{"formula": "Sc4PSe2S", "sg": "P2/m", "case": "neutral P-on-Se antisite (site 1 of 2), 32-atom cell", "xc": "r2SCAN", "average outward movement of the atoms coordinating the defect site [Å]": -0.136, "largest displacement magnitude among host-lattice atoms [Å]": 0.141}
{"formula": "MgCdO2", "sg": "Pmmn", "case": "neutral O vacancy (next to 2 Cd and 4 Mg), 32-atom cell", "xc": "HSE06", "average outward movement of the atoms coordinating the defect site [Å]": 0.007, "largest displacement magnitude among host-lattice atoms [Å]": 0.307}
{"formula": "Pt1 Ru5", "sg": "P-62m, No. 189", "case": "neutral Ru(Pt), simulation box of 36 atoms", "xc": "r2SCAN", "average outward movement of the atoms coordinating the defect site [Å]": -0.030, "largest displacement magnitude among host-lattice atoms [Å]": 0.031}
{"formula": "Ge3Si", "sg": "P21/m", "case": "neutral Si vacancy, under +2% of biaxial strain in the (001) plane ({10-10} on the underlying hexagonal axes), 32-atom cell", "xc": "PBEsol", "remark": "doubtful: a label or description may not fit the structure that was computed", "average outward movement of the atoms coordinating the defect site [Å]": -0.539, "largest displacement magnitude among host-lattice atoms [Å]": 2.018}
{"formula": "Al3 In1 P4", "sg": "Pc, No. 7", "case": "neutral Al(In), simulation box of 32 atoms", "xc": "HSE06", "average outward movement of the atoms coordinating the defect site [Å]": -0.133, "largest displacement magnitude among host-lattice atoms [Å]": 0.149}
{"formula": "Ti5Pt4Pd", "sg": "P4/mmm", "case": "neutral Ti vacancy (site 2 of 3), 40-atom cell", "xc": "r2SCAN", "average outward movement of the atoms coordinating the defect site [Å]": -0.045, "largest displacement magnitude among host-lattice atoms [Å]": 0.135}
{"formula": "Cu2 Mg1 S4 Sb1", "sg": "I-42m, No. 121", "case": "neutral Sb(Mg), simulation box of 32 atoms", "xc": "r2SCAN", "average outward movement of the atoms coordinating the defect site [Å]": 0.196, "largest displacement magnitude among host-lattice atoms [Å]": 0.239}
{"formula": "Ag5Cu2", "sg": "C2/m", "case": "neutral Cu vacancy, 35-atom cell", "xc": "r2SCAN", "average outward movement of the atoms coordinating the defect site [Å]": -0.042, "largest displacement magnitude among host-lattice atoms [Å]": 0.129}
{"formula": "Ga3 Ge2 Y3 Zn1", "sg": "P31m, No. 157", "case": "neutral V(Y), simulation box of 27 atoms", "xc": "r2SCAN", "average outward movement of the atoms coordinating the defect site [Å]": -0.060, "largest displacement magnitude among host-lattice atoms [Å]": 0.636}
{"formula": "As1 B6 P2 Sb3", "sg": "P3m1, No. 156", "case": "neutral V(Sb) (site 2 of 3), simulation box of 48 atoms", "xc": "r2SCAN", "average outward movement of the atoms coordinating the defect site [Å]": 0.268, "largest displacement magnitude among host-lattice atoms [Å]": 0.294}
{"formula": "InGaP2", "sg": "P3m1", "case": "neutral In vacancy, 36-atom cell", "xc": "r2SCAN", "average outward movement of the atoms coordinating the defect site [Å]": -0.269, "largest displacement magnitude among host-lattice atoms [Å]": 0.334}
{"formula": "Ga1 O2 Pd1", "sg": "P6_3/mmc, No. 194", "case": "neutral V(Ga), simulation box of 32 atoms", "xc": "r2SCAN", "average outward movement of the atoms coordinating the defect site [Å]": 0.109, "largest displacement magnitude among host-lattice atoms [Å]": 0.109}
{"formula": "BaAu3Bi3", "sg": "P63/m", "case": "neutral Bi vacancy, 28-atom cell", "xc": "r2SCAN", "average outward movement of the atoms coordinating the defect site [Å]": 0.050, "largest displacement magnitude among host-lattice atoms [Å]": 0.292}
{"formula": "Cd6 S1 Se7 Zn2", "sg": "P3m1, No. 156", "case": "neutral S(Se) (site 1 of 7), simulation box of 48 atoms", "xc": "HSE06", "average outward movement of the atoms coordinating the defect site [Å]": -0.089, "largest displacement magnitude among host-lattice atoms [Å]": 0.093}
{"formula": "Al1 Ti2", "sg": "P-62m, No. 189", "case": "neutral Ti(Al), simulation box of 36 atoms", "xc": "r2SCAN", "average outward movement of the atoms coordinating the defect site [Å]": 0.017, "largest displacement magnitude among host-lattice atoms [Å]": 0.033}
{"formula": "Ag1 Pt6 Zr1", "sg": "P4/mmm, No. 123", "case": "neutral V(Pt) (next to 4 Ag and 8 Pt), simulation box of 32 atoms", "xc": "r2SCAN", "average outward movement of the atoms coordinating the defect site [Å]": -0.038, "largest displacement magnitude among host-lattice atoms [Å]": 0.144}